DFT results

Within DFT (PBEsol), cubic ScAgZnAl intermetallic in No. 216 (under biaxial strain of +1% in the (001) plane) (remark: doubtful: the average over energy may be far from the value at the Fermi level itself, and can even change the other way) is found to have a near-Fermi-level density of states (DOS, window half-width ≈ 0.2 eV) of 0.307 states/eV per atom.
tetragonal barium lanthanum copper oxide BaLaCuO4 in No. 107 was studied in HLE17, where its near-Fermi-level density of states (DOS, window half-width ≈ 0.2 eV) equals 0.306 states/eV per atom.
Within OFR2, orthorhombic Ti3MoIr2 intermetallic in No. 65 (under biaxial strain of +1% in the (001) plane) is found to have a near-Fermi-level density of states (DOS, window half-width ≈ 0.2 eV) of 0.386 states/eV per atom, an energy relative to the unstrained structure of 2.618 meV atom⁻¹ and a half-trace of the in-plane stress tensor (compression negative) of 3.446 GPa.
Within r2SCAN meta-GGA, orthorhombic zirconium tantalum carbide ZrTa2C2 in No. 71 is found to have a near-Fermi-level density of states (DOS, window half-width ≈ 0.2 eV) of 0.300 states/eV per atom.